Calculated properties

| compound | system | functional | remark | zero-phonon line for hole capture in charge state +2 [eV] | dFC (hole capture, initial charge state +2) [eV] | luminescence band maximum for radiative capture of a hole by the defect with charge +2 [eV] | emission FWHM at 300 K for hole capture in charge state +2 [eV] |
|---|---|---|---|---|---|---|---|
| alpha-quartz germanium oxide | W interstitial defect (W(i)) | DD-RSH-CAM | a lower state may be missing; the guest may have taken a host atom's site; this method missed its lab check on levels | 4.83 | 3.31 | 1.52 | 1.05 |